{"formula": "YIr on ZnS(110)", "xc": "r2SCAN with HSE06 band edges", "remark": "this method failed its lab check", "n-type barrier height [eV]": 0.86, "p-type barrier height [eV]": 2.50}
{"formula": "film of cubic FeNi₃(100) on monoclinic InTaO₄(010)", "xc": "r2SCAN+rVV10 with HSE06 band edges", "remark": "this method failed a lab check: a barrier's change between two metals on one substrate", "n-type barrier height [eV]": 1.40, "p-type barrier height [eV]": 3.96}
{"formula": "film of hexagonal Pr(0001) on anti-Ruddlesden–Popper Ca₄Bi₂O(001)", "xc": "r2SCAN+rVV10 with HSE06 band edges", "remark": "this method failed a lab check: a barrier's change between two metals on one substrate; 4f levels left out", "n-type barrier height [eV]": -0.09, "p-type barrier height [eV]": 1.02}
{"formula": "film of NaTl-type LiGa(110) on trigonal CuScS₂(112̄0)", "xc": "r2SCAN+rVV10 with HSE06 band edges", "remark": "this method failed a lab check: a barrier's change between two metals on one substrate", "n-type barrier height [eV]": 0.44, "p-type barrier height [eV]": 1.41}